* cadmium mercury zinc sulfide Cd2Hg2ZnS5 (R3m), ε_biax = +1.5% in the (0001) plane: Stillinger-Weber (force field) minimum optical phonon frequency ω_min at the Γ point (imaginary modes negative) 39.70 cm^-1
* rubidium yttrium bismuth sulfide Rb2YBiS4 (P2/m), at p = 4 GPa: r²SCAN+rVV10+SOC calculated band-gap energy 1.94 eV
* SrCdZn2In intermetallic (Imm2): MACE-MPA-0 (machine-learned potential) formation energy -0.24 eV per atom
* YGaF6 (Fm-3m), +2% biaxial strain in the (001) plane: r²SCAN calculated band-gap energy 7.30 eV
* Pb5Se4Te (C2/m): LDA formation energy -0.48 eV per atom
* TiZn2Sn (P4/mmm): r²SCAN-L DOS within ~0.2 eV of EF 0.327 states/eV per atom, average Fermi velocity 5.877 10⁵ m/s
* NaBaAgSnSe4 (I-4): HISS calculated Eg^dir 2.626 eV, harmonic average of the effective mass of holes over crystal directions 0.759 m0
* La2Pt intermetallic (I4/mcm): HSE06 formation energy -0.82 eV per atom
* Ta4AuC2S (P-6m2): OFR2 DOS within ~0.2 eV of EF 0.327 states/eV per atom
* GeSiO4 (Cmmm): r²SCAN average high-frequency dielectric constant 3.608, n∞ (orientational average) 1.899
* CoMo3 (Immm), +1% uniaxial strain along [001], other dimensions held: PBEsol magnetic moment per atom 0.33 Bohr magnetons per atom
* BaCdPt2Al intermetallic (I-4m2): PBEsol (remark: doubtful: it relaxed to a cell whose proportions differ from the given one's by over 8%) c33 139.7 GPa, c44 26.63 GPa, νH 0.390, longitudinal sound speed in the polycrystalline material 3.428 km s⁻¹, polycrystalline transverse sound velocity 1.455 km s⁻¹, Debye temperature ΘD from the average sound velocity 175.2 K